Calculated properties

YPd₂Sb [#194], Bᵢ×, 32-atom cell, from the pure elements; HSE06 (remark: doubtful: it includes the strain energy of another functional's geometry); formation energy: 1.49 eV
Ta₄FePt [#124]; EAM (force field); lowest optical phonon at the zone centre (negative if imaginary): 49.62 cm⁻¹
BaPtGa3 [I4mm]; PBEsol; bulk modulus: 73 GPa
Ti6PdSb [Pm-3], Mg substituting for Ti, 16.7% Mg; r2SCAN+SOC; density of states within about 0.4 eV of the Fermi level: 0.983 states/eV per atom
Mg₂Sc₂Ir₄B [#139], (101)-oriented surface, 4.7 Å film; HSE06; work function: 4.32 eV
Mg₂CdHgTe₄ [#156], (112̄0)-oriented surface, 4.6 Å film; r2SCAN; electron affinity: 3.19 eV
SrCaAu₂Ga₂ [#164], (112̄0)-oriented surface, 4.6 Å film; rev-vdW-DF2 (remark: doubtful); density of states within about 0.2 eV of the Fermi level: 0.675 states/eV per atom
NbAuAl [#187], Zn_Al, 1 in 12; r2SCAN; substitution energy: 0.55 eV
TaNb₂Mo₃ [#51]; SevenNet-0 (machine-learned potential); shear modulus (Hill average): 34.29 GPa; Young's modulus (Hill average): 97.89 GPa; Poisson's ratio (Hill average): 0.427; longitudinal speed of sound in a polycrystal: 5.039 km/s; transverse speed of sound in a polycrystal: 1.793 km/s; elastic Debye temperature: 236.0 K
Pb₇SnS₆Se₂ [#2], Bi_Pb (next to 5 S and 1 Se), 1 in 14; PBEsol; substitution energy: 0.72 eV
Y4Zn3Al [R-3m]; LDA; density of states within about 0.4 eV of the Fermi level: 0.835 states/eV per atom
Pb₂CdSnSe₄ [#160], (112̄0)-oriented surface, 4.2 Å film; LDA; theoretical band gap: 1.31 eV
Pd₃B [#62], Ag_Pd (13-fold site), 1 in 24; PBEsol; substitution energy: 0.69 eV
W₃Mo₁₃ [#38], v_Mo× (site 2 of 7), 32-atom cell; r2SCAN (remark: doubtful); density of states within about 0.4 eV of the Fermi level: 0.549 states/eV per atom
lead titanium oxide [#12], (010)-oriented surface, 3.8 Å film; LDA; electron affinity: 2.98 eV
InGaAlAs₃ [#156], Sn_As (next to 1 Al and 3 Ga), 1 in 12; HSE06 (remark: doubtful: it includes the strain energy of another functional's geometry); substitution energy: 1.99 eV
Sc₃TlB [#221], v_Sc×, 35-atom cell, from the pure elements; PET-OMAD-S (machine-learned potential); formation energy: 3.70 eV
HfZr₃P₄ [#221], v_Zr×, 32-atom cell, from the pure elements; PBEsol (remark: doubtful); formation energy: 3.16 eV
Ca₃CdO₂S₂ [#25]; r2SCAN (remark: doubtful: the cell and its end members may not have kept one structure); energy of mixing from Ca2OS and Cd2OS in the Pmmn structure: -16.03 meV/atom
aluminium selenide [#109]; r2SCAN; lattice constant a: 7.094 Å; lattice constant c: 11.07 Å
Ga2AlN3 [P31m], In substituting for Ga (site 1 of 2), 1 in 12; HSE06 (remark: doubtful: it includes the strain energy of another functional's geometry); substitution energy: 1.77 eV
Sc₅P₄O [#79], La_Sc (13-fold site), 1 in 15; SCAN (remark: doubtful: it includes the strain energy of another functional's geometry); substitution energy: 0.62 eV
Pb₄O₂SBr₂ [#12], (010)-oriented surface, 6.1 Å film; HISS; ionization potential: 5.75 eV
Pt3BSi8P6 [P1], far pair; MACE-MPA-0 (machine-learned potential); interaction energy of the pair (negative for attraction): 0.771 eV